Calculated properties

Within GFN1-xTB (tight binding), an ultrathin sheet of ordered W$_{0.5}$Mo$_{0.5}$Se$_{2}$ (remark: without LO-TO splitting) is found to have a highest zone-center phonon frequency of 308 cm-1.